Simulation summary

We ran r2SCAN on neutral antisite Sb on the Al sublattice (next to 4 Sb) in Ga2Al4AsSb5 in #5 (36-atom cell, from the pure elements) and found that its formation energy E_f is 2.19 eV. We ran SOGGA11-X on Sr2SnSb2 in #36 and found that its calculated bandgap energy is 1.64 eV. We ran PET-OMat-S (machine-learned potential) on Hf at the Ta position in TaVRh6 in #123 (1 in 4) and found that its substitution energy is -0.64 eV. When Ag at the Rh position (site 1 of 5) in FeIr3Rh12 in #123 (4.17% Ag) is calculated with r2SCAN, the lattice parameter a is 3.818 angstrom, the unit-cell parameter c is 15.20 angstrom, the avg. dopant–NN distance (12 neighbors) is 2.717 angstrom and the atomic volume change ΔΩ/Ω0 is 0.731 %.